Co₂O₅P (Pnnm) / r2SCAN+U / density: 3.93 g/cm³ / energy above competing phases: 55 meV/atom
AlLaSi (I4̄m2) / DFT (r2SCAN) / density: 4.66 g/cm³ / energy above competing phases: 35 meV/atom / cohesive energy: 4.77 eV/atom / states at Fermi level: 0.17 per eV per atom
NaCa2Co3O9 (P-3c1) / DFT (r2SCAN) / density: 4.66 g/cm³ / energy above competing phases: 148 meV/atom / cohesive energy: 4.64 eV/atom / states at Fermi level: 0.53 per eV per atom
Cs2TlGdO4 (R-3m) / DFT (r2SCAN) / density: 7.66 g/cm³ / energy above competing phases: 33 meV/atom / cohesive energy: 4.28 eV/atom